DFT results

DFT-HSE06 predicts that the Mg–Ta complex (Mg_Hf–Ta_Hf) in ferroelectric orthorhombic hafnium oxide (remark: the host may rearrange around Mg_Hf–Ta_Hf(+2); a lower state of Mg_Hf–Ta_Hf(+2) may be missing; shallow levels aren't counted) has a highest thermodynamically stable charge state of 2 e.